Calculated properties

Formula & Symmetry & Method & Harmonic mean of the directional hole effective masses [m_e] \\
\hline
Hg$_2$TeO$_4$ & P2/c, no. 13 & DFT (PBEsol) & 0.689 \\